formula, space group, theory, real permittivity ε′ at 633 nm, imaginary relative permittivity (2nk) at 633 nm
La2Ir4Sn3Sb, #115, r²SCAN, 1.5, 16
BaAcAg4, #191, r²SCAN, -10, 11
Sr2PdGa10, #139, r²SCAN, -1.0, 23
Pt5AuSi, P4/mmm, r²SCAN, -10, 20
ScIr2Ga, Fm-3m, r²SCAN, 5.6, 29
TaTe2, C2/m, r2SCAN+rVV10, 9.9, 10
Al3Te4, #166, r2SCAN+rVV10, 9.5, 3.9
Ti5Si2Sb2, Cmce, r²SCAN, 3.1, 15